Q: What does DFT-r2SCAN give for CdHfO₃ (cadmium hafnate) (R3̄) (P = 6 GPa)?
A: The calculated band gap is 3.75 eV.

As measured, unstrained Nb3B4 (Immm) has a band gap of 0 eV (metallic, no gap).
Task: estimate the DFT (LDA) result for Nb₃B₄ (Immm) (under biaxial strain of +2% in the (100) plane, other dimensions fixed).
Answer: calculated band gap 0.00 eV

Task: estimate the DFT (LDA) result for W3ReO12 (I4mm).
Answer: calculated band gap 0.00 eV

Task: estimate the DFT-HSE06 result for BeCd₆Te₇ (R3).
Answer: calculated band gap 1.79 eV

Task: estimate the GW (G0W0 from PBE) result for KAlO₂ (potassium aluminate) (P6₃/mmc).
Answer: calculated band gap 7.07 eV

Task: estimate the DFT-HSE06 result for Ti₂Si₂MoC₅ (P3m1) (P3m1 atomic arrangement with 12% mixed pairs).
Answer: calculated band gap 0.00 eV

Q: What does r²SCAN+rVV10 give for Hf₃ZrSe₃Te₅ (P3m1) (P = 3 GPa)?
A: The calculated band gap is 0.00 eV.

Q: What does DFT-HSE06 give for Ba₂Nb₅O₉ (P4/mmm)?
A: The calculated band gap is 0.00 eV.

Q: What does DFT-r2SCAN give for LuYAsSb (R3m) (at the lattice parameters of LaYAsSb)?
A: The calculated band gap is 0.00 eV.

Task: estimate the DFT (LDA) result for SrMgGe₄ (P6/mmm).
Answer: calculated band gap 0.00 eV

Task: estimate the DFT-HSE06 result for Y₆Ir₄AgAu (I4/mmm).
Answer: calculated band gap 0.00 eV

Task: estimate the r²SCAN+rVV10 result for NbMo2C2 (R-3m).
Answer: calculated band gap 0.00 eV